Computed values

Within r²SCAN+rVV10, Mg$_2$ScSbO$_6$ [R3] is found to have a net magnetic moment of 0.00 μB per atom.